DFT results

| compound | symmetry | case | method | result |
|---|---|---|---|---|
| BaRuRhGe2 | I-4m2 | (001) surface, ending in half a plane of Ba over Ge | r2SCAN | shift of the outer Ba atoms toward the vacuum, relative to the slab midplane -0.36 Å |
| Mg2GaSbN4 | Pmn21 | (110) surface, ending in GaN over MgN | r2SCAN | shift of the outer N atoms toward the vacuum, relative to the slab midplane 0.02 Å; shift of the outer Ga atoms toward the vacuum, relative to the slab midplane -0.33 Å |
| Na3AlP2 | Ibam | (121) surface, ending in Na over Na and NaAl | r2SCAN | shift of the outer Na atoms toward the vacuum, relative to the slab midplane -0.30 Å |
| KPrF4 (101) surface | Pnma, no. 62 | top layer F, then a half-occupied layer of F, K, a half-occupied layer of F and Pr | r2SCAN | shift of the outer F atoms toward the vacuum, relative to the slab midplane -0.23 Å |
| MgZn3Te4 (102) surface | I-42m, no. 121 | top layer MgZn3Te4, then MgZn3Te4 | r2SCAN+rVV10 | shift of the outer Te atoms toward the vacuum, relative to the slab midplane 0.20 Å; shift of the outer Zn atoms toward the vacuum, relative to the slab midplane -0.56 Å; shift of the outer Mg atoms toward the vacuum, relative to the slab midplane -0.47 Å |
| HfGe | Fm-3m | (100) surface, ending in HfGe over HfGe | r2SCAN | shift of the outer Hf atoms toward the vacuum, relative to the slab midplane -0.14 Å; shift of the outer Ge atoms toward the vacuum, relative to the slab midplane 0.17 Å |
| UFe8Al4 (110) surface | I4/mmm, no. 139 | top layer a half-occupied layer of Fe, then 2 Al | r2SCAN | shift of the outer Fe atoms toward the vacuum, relative to the slab midplane -1.16 Å |
| ZnMn2F6 (100) surface | P42/mnm, no. 136 | top layer 3 F, then ZnMn2 | r2SCAN+U | shift of the outer F atoms toward the vacuum, relative to the slab midplane 0.03 Å |
| Y3SnC (110) surface | Pm-3m, no. 221 | top layer a half-occupied layer of Y, then YSnC | r2SCAN | shift of the outer Y atoms toward the vacuum, relative to the slab midplane -0.31 Å |
| Ba5Ir2O10 (010) surface | C2221, no. 20 | top layer Ba (out of Ba3Ir2), then O, 4 O, Ba2Ir2 (out of Ba3Ir2) and 2 O | r2SCAN | shift of the outer Ba atoms toward the vacuum, relative to the slab midplane -0.33 Å |
| Rb2PdSe2 (010) surface | Immm, no. 71 | top layer Se, then Rb2Pd | r2SCAN+rVV10 | shift of the outer Se atoms toward the vacuum, relative to the slab midplane -0.13 Å |
| Ti4CN3 (110) surface | Pm-3m, no. 221 | top layer a half-occupied layer of Ti2N2, then Ti2CN | r2SCAN | shift of the outer Ti atoms toward the vacuum, relative to the slab midplane -0.22 Å; shift of the outer N atoms toward the vacuum, relative to the slab midplane -0.09 Å |
| Ba3CrN3 (0001) surface | P63/m, no. 176 | top layer Ba3CrN3, then Ba3CrN3 | r2SCAN | shift of the outer Ba atoms toward the vacuum, relative to the slab midplane 0.01 Å; shift of the outer Cr atoms toward the vacuum, relative to the slab midplane -0.18 Å; shift of the outer N atoms toward the vacuum, relative to the slab midplane -0.15 Å |
| Ga7AlSb8 (100) surface | F-43m, no. 216 | top layer a half-occupied layer of Ga, then 4 Sb | r2SCAN+rVV10 | shift of the outer Ga atoms toward the vacuum, relative to the slab midplane -1.31 Å |
| diiron carbide (010) surface | Pnnm, no. 58 | top layer Fe, then C | r2SCAN | shift of the outer Fe atoms toward the vacuum, relative to the slab midplane -0.17 Å |
| Ba3Ru2O7 (001) surface | I4/mmm, no. 139 | top layer O, then Ba | r2SCAN | shift of the outer O atoms toward the vacuum, relative to the slab midplane -0.01 Å |
| YRuB2 (100) surface | Pnma, no. 62 | top layer Ru, then 2 B | r2SCAN | shift of the outer Ru atoms toward the vacuum, relative to the slab midplane -0.20 Å |
| Ca3Fe2O5Cl2 | I4/mmm | (105) surface, ending in half a plane of Ca over O | r2SCAN+U+rVV10 | shift of the outer Ca atoms toward the vacuum, relative to the slab midplane -0.61 Å |
| EuSi6 (110) surface | Cmcm, no. 63 | top layer 2 Si, then 2 Si and Eu | r2SCAN | shift of the outer Si atoms toward the vacuum, relative to the slab midplane -0.47 Å |
| Sr2Mn3Sb2O2 (118) surface | I4/mmm, no. 139 | top layer a half-occupied layer of Mn, then SrSb | r2SCAN | shift of the outer Mn atoms toward the vacuum, relative to the slab midplane -0.41 Å |
| SrGe2F6 (001) surface | C2/m, no. 12 | top layer Ge, then F | r2SCAN+rVV10 | shift of the outer Ge atoms toward the vacuum, relative to the slab midplane 0.22 Å |
| hexagonal beta-copper(I) thiocyanate (21-30) surface | - | top layer CuSCN, then CuSCN | r2SCAN | shift of the outer Cu atoms toward the vacuum, relative to the slab midplane -0.76 Å; shift of the outer C atoms toward the vacuum, relative to the slab midplane -0.17 Å; shift of the outer N atoms toward the vacuum, relative to the slab midplane -0.37 Å; shift of the outer S atoms toward the vacuum, relative to the slab midplane 0.17 Å |
| Y4Zr3O12 | P-1 | (112) surface, ending in O over O and 4 O | r2SCAN | shift of the outer O atoms toward the vacuum, relative to the slab midplane -0.35 Å |
| tetragonal LaOCl | P4/nmm | (103) surface, ending in Cl over LaO | r2SCAN | shift of the outer Cl atoms toward the vacuum, relative to the slab midplane 0.12 Å |
| In4GeSb2Te (001) surface | I-42m, no. 121 | top layer a half-occupied layer of Sb, then 2 In | r2SCAN+rVV10 | shift of the outer Sb atoms toward the vacuum, relative to the slab midplane 0.09 Å |
| alpha-LiErO2 (101) surface | - | top layer Li, then O | r2SCAN | shift of the outer Li atoms toward the vacuum, relative to the slab midplane -0.32 Å |
| BiMg2VO6 (100) surface | Pnma, no. 62 | top layer O, then O and V | r2SCAN | shift of the outer O atoms toward the vacuum, relative to the slab midplane 0.03 Å |
| ScTi2 | Cmcm | (110) surface, ending in Ti over Sc | r2SCAN | shift of the outer Ti atoms toward the vacuum, relative to the slab midplane -0.13 Å |
| CuP10 (011) surface | P-1, no. 2 | top layer P, then 3 P | r2SCAN+rVV10 | shift of the outer P atoms toward the vacuum, relative to the slab midplane -0.01 Å |
| TlErS2 (10-14) surface | R-3m, no. 166 | top layer S, then TlEr | r2SCAN+rVV10 | shift of the outer S atoms toward the vacuum, relative to the slab midplane -0.08 Å |
| cadmium selenide (111) surface | Fm-3m, no. 225 | top layer a half-occupied layer of Se, then Cd | r2SCAN | shift of the outer Se atoms toward the vacuum, relative to the slab midplane -0.05 Å |
| cubic LAO (100) surface | - | top layer a half-occupied layer of LaO, then AlO2 | r2SCAN | shift of the outer La atoms toward the vacuum, relative to the slab midplane -0.21 Å; shift of the outer O atoms toward the vacuum, relative to the slab midplane 0.04 Å |